Simulation summary

Calculations on the (001) surface of AgMgZr2 (P4mm) (Ag termination above Zr and, on the other side, Mg termination above Zr) with r2SCAN yield a mean surface energy of 1.09 J/m² and a mean tensile surface stress averaged over directions of 1.1 N/m. Calculations on the (010) surface of CuMnO4V (Cmcm) (a half-occupied layer of O termination above Cu, V, 2 O, 2 Mn, 2 O, V, Cu and 4 O) with r2SCAN+U yield a tensile surface stress averaged over directions of 1.9 N/m. Calculations on the (010) surface of KC6O3NH2Cl2 (P-1) (O termination above H) with r2SCAN+rVV10 yield a tensile surface stress averaged over directions of 0.0 N/m. Calculations on the point defect Mo_i in Dy2O3 (dysprosium oxide) (Ia-3) with DD-RSH-CAM (remark: further charges may be stable) yield an emission width at 300 K (hole capture at charge +2) of 0.65 eV. Calculations on the (111) surface of VAs (Cmcm) (ending in half a plane of V over As) with r2SCAN yield a tensile surface stress averaged over directions of -0.1 N/m. Calculations on the (010) surface of Ba3GaO (Pnma) (ending in Ba over O) with r2SCAN+rVV10 yield a work function of 2.38 eV. With HSE06, we obtain for the (H_i–V_La) defect complex in hexagonal lanthanum oxide (remark: the host may rearrange around v_La–H_i(+1); the host may rearrange around v_La(0)) a binding energy (positive if they attract) (v_La(0) + H_i(+1) → v_La–H_i(+1)) of 1.08 eV. With r2SCAN with HSE06 band edges, we obtain for the point defect Al_Si in Ga2MgN4Si (I-42m) a unpaired electrons (charge +1) of 2, a unpaired electrons (charge 0) of 1 and a unpaired electrons (charge -1) of 0.00.